DFT results

With r²SCAN, we obtain for Y2Ag3 (Fdd2, No. 43) a product of resistivity and electron mean free path along the least favourable axis of 22.2 ×10⁻¹⁶ Ω m².

Calculations on Rb5Np2O8(O2)2 (C2/m) with r²SCAN yield a product of resistivity and electron mean free path along the least favourable axis of 541 ×10⁻¹⁶ Ω m² and a degree of transport spin polarisation of -99 %.

With r²SCAN, we obtain for Hf3Pd7 (C2/m) a product of resistivity and electron mean free path along the least favourable axis of 70.4 ×10⁻¹⁶ Ω m².

With r2SCAN+rVV10, we obtain for Y8CuTe4Se3 (R-3m, No. 166) a product of resistivity and electron mean free path along the least favourable axis of 35.6 ×10⁻¹⁶ Ω m².

Calculations on FrCs8 (I4/mmm, No. 139) with r²SCAN yield a product of resistivity and electron mean free path along the least favourable axis of 39.0 ×10⁻¹⁶ Ω m².

With r²SCAN, we obtain for MnCu3 (Pmmn, No. 59) a product of resistivity and electron mean free path along the least favourable axis of 11.0 ×10⁻¹⁶ Ω m² and a degree of transport spin polarisation of 51 %.

Calculations on Y4ZrIn5 (P4/mmm, No. 123) with r²SCAN yield a product of resistivity and electron mean free path along the least favourable axis of 51.8 ×10⁻¹⁶ Ω m².

Calculations on Ta3VMn2 (P4/mmm) with r²SCAN yield a product of resistivity and electron mean free path along the least favourable axis of 18.3 ×10⁻¹⁶ Ω m².